Computed values

## CaTa2O6 (C2/m)
G0W0+BSE results
EB of the lowest-lying direct exciton: 1.314 eV
spectral position of the lowest-energy bright exciton: 5.593 eV
refractive index at 589 nm including excitonic effects: 1.956

## ordered Mg0.75Cd0.25F2 (Immm)
HSE06+BSE results
EB of the lowest-lying direct exciton: 1.846 eV
spectral position of the lowest-energy bright exciton: 6.333 eV
refractive index at 589 nm including excitonic effects: 1.478